Calculated properties

Calculations on amorphous Ge43Te37Se20 with r2SCAN+rVV10 (remark: a learned potential made the glass) yield a density of 5.152 g/cm³, a Young's modulus of 26.6 GPa, a mean coordination of 2.86, a mean bond length of 2.594 Å and a formation energy of -0.0224 eV/atom. Calculations on a-Ni$_{82}$W$_{18}$ (at.%) with DFT (r2SCAN) (remark: a learned potential made the glass) yield a density of 11.70 g/cm³, a mean coordination of 12.2, a mean bond length of 2.519 Å and a formation energy of 0.119 eV/atom. With DFT (r2SCAN), we obtain for non-crystalline Ge$_{44}$P$_{14}$Te$_{24}$Se$_{18}$ (at.%) (remark: a learned potential made the glass) a static dielectric constant of 23.2. With r2SCAN+rVV10, we obtain for non-crystalline HfO$_{2}$–ZrO$_{2}$–Al$_{2}$O$_{3}$–SiO$_{2}$ (38.9 mol% HfO$_{2}$, 32.2 mol% ZrO$_{2}$, 11.1 mol% Al$_{2}$O$_{3}$, 17.8 mol% SiO$_{2}$) (remark: a learned potential made the glass) a density of 6.122 g/cm³, a Young's modulus of 128 GPa, a mean coordination of the cations of 5.73, a mean bond length of 2.016 Å and a formation energy of -3.47 eV/atom. Calculations on non-crystalline La$_{2}$O$_{3}$–TeO$_{2}$ (29 mol% La$_{2}$O$_{3}$, 71 mol% TeO$_{2}$) with DFT (r2SCAN) (remark: a learned potential made the glass) yield a static dielectric constant of 18.5. With r2SCAN+rVV10, we obtain for non-crystalline ZnO-SnO$_{2}$ (molar ratio 79:21) (remark: a learned potential made the glass) a density of 5.859 g/cm³, a Young's modulus of 97.1 GPa, a mean coordination of the cations of 4.55, a mean bond length of 2.005 Å and a formation energy of -1.61 eV/atom. Calculations on non-crystalline Al$_{0.39}$La$_{0.33}$Hf$_{0.21}$Si$_{0.07}$O$_{1.04}$N$_{0.4}$ with DFT (r2SCAN) (remark: a learned potential made the glass) yield a static dielectric constant of 16.9. With DFT (r2SCAN), we obtain for non-crystalline HfO$_{2}$–La$_{2}$O$_{3}$–TiO$_{2}$–Al$_{2}$O$_{3}$ (47.1 mol% HfO$_{2}$, 20.3 mol% La$_{2}$O$_{3}$, 22.2 mol% TiO$_{2}$, 10.5 mol% Al$_{2}$O$_{3}$) (remark: a learned potential made the glass) a static dielectric constant of 21.7. With DFT (r2SCAN), we obtain for amorphous Si70Al23Y7 oxynitride with 65% N (remark: a learned potential made the glass) a static dielectric constant of 9.21. Calculations on non-crystalline SiO$_{2}$–Al$_{2}$O$_{3}$–B$_{2}$O$_{3}$ (77.3 mol% SiO$_{2}$, 14.1 mol% Al$_{2}$O$_{3}$, 8.6 mol% B$_{2}$O$_{3}$) with DFT (r2SCAN) (remark: a learned potential made the glass) yield a static dielectric constant of 4.35. With DFT (r2SCAN), we obtain for non-crystalline HfO$_{2}$–SiO$_{2}$–Nb$_{2}$O$_{5}$ (71 mol% HfO$_{2}$, 19.7 mol% SiO$_{2}$, 9.3 mol% Nb$_{2}$O$_{5}$) (remark: a learned potential made the glass) a static dielectric constant of 16.2. Calculations on amorphous Si54B27Mg19 oxide with DFT (r2SCAN) (remark: a learned potential made the glass) yield a static dielectric constant of 4.57. With a learned potential, we obtain for non-crystalline Ge$_{31}$Se$_{58}$S$_{11}$ (at.%) a density of 3.662 g/cm³, a number density of 30.70 atoms/nm³ and a mean coordination of 2.63. Calculations on non-crystalline Si$_{0.61}$La$_{0.34}$Al$_{0.05}$O$_{0.62}$N$_{0.79}$ with r2SCAN+rVV10 (remark: a learned potential made the glass) yield a density of 4.398 g/cm³, a Young's modulus of 120 GPa, a mean coordination of the cations of 4.96, a mean bond length of 2.120 Å and a formation energy of -2.19 eV/atom. Calculations on non-crystalline Ge$_{41}$As$_{26}$Te$_{13}$Se$_{20}$ (at.%) with r2SCAN with HSE06's shift (remark: a learned potential made the glass; this method failed a lab check: Tauc gap, between like materials) yield a calculated Tauc gap of 0.701 eV. With r2SCAN with HSE06's shift, we obtain for non-crystalline TiO$_{2}$–Ta$_{2}$O$_{5}$ (71 mol% TiO$_{2}$, 29 mol% Ta$_{2}$O$_{5}$) (remark: a learned potential made the glass) a calculated Tauc gap of 4.25 eV and a refractive index at 633 nm of 2.238. Calculations on non-crystalline ZrO$_{2}$–Sc$_{2}$O$_{3}$ (91.3 mol% ZrO$_{2}$, 8.7 mol% Sc$_{2}$O$_{3}$) with r2SCAN+rVV10 (remark: a learned potential made the glass) yield a density of 5.315 g/cm³, a Young's modulus of 136 GPa, a mean coordination of the cations of 6.44, a mean bond length of 2.130 Å and a formation energy of -3.68 eV/atom. Calculations on non-crystalline SiO$_{2}$–Al$_{2}$O$_{3}$–K$_{2}$O–P$_{2}$O$_{5}$ (62.1 mol% SiO$_{2}$, 17.2 mol% Al$_{2}$O$_{3}$, 11 mol% K$_{2}$O, 9.7 mol% P$_{2}$O$_{5}$) with r2SCAN with HSE06's shift (remark: a learned potential made the glass) yield a calculated Tauc gap of 6.76 eV and a refractive index at 633 nm of 1.479. Calculations on non-crystalline SnO$_{2}$–Al$_{2}$O$_{3}$–GeO$_{2}$ (62.5 mol% SnO$_{2}$, 25 mol% Al$_{2}$O$_{3}$, 12.5 mol% GeO$_{2}$) with r2SCAN+rVV10 (remark: a learned potential made the glass) yield a density of 5.361 g/cm³, a Young's modulus of 132 GPa, a mean coordination of the cations of 5.35, a mean bond length of 1.961 Å and a formation energy of -2.26 eV/atom. With r2SCAN+rVV10, we obtain for amorphous Si47C28N13H12 at 2.690 g/cm³ (remark: a learned potential made the glass) a Young's modulus of 226 GPa, a mean bond length of 1.910 Å, a formation energy of -0.140 eV/atom and a pressure of -4.2 GPa. Calculations on amorphous Si53Mg39La8 oxynitride with 15% N with r2SCAN with HSE06's shift (remark: a learned potential made the glass) yield a refractive index at 633 nm of 1.696. Calculations on amorphous Nb71La29 oxide with DFT (r2SCAN) (remark: a learned potential made the glass) yield a static dielectric constant of 23.9. Calculations on non-crystalline B$_{0.49}$Si$_{0.28}$Zr$_{0.23}$O$_{1.58}$N$_{0.12}$ with r2SCAN with HSE06's shift (remark: a learned potential made the glass) yield a calculated Tauc gap of 5.17 eV and a refractive index at 633 nm of 1.682. Calculations on non-crystalline SnO$_{2}$–ZnO–HfO$_{2}$–SiO$_{2}$ (58 mol% SnO$_{2}$, 22 mol% ZnO, 14 mol% HfO$_{2}$, 6 mol% SiO$_{2}$) with r2SCAN+rVV10 (remark: a learned potential made the glass) yield a density of 6.594 g/cm³, a Young's modulus of 117 GPa, a mean coordination of the cations of 5.52, a mean bond length of 2.043 Å and a formation energy of -2.09 eV/atom.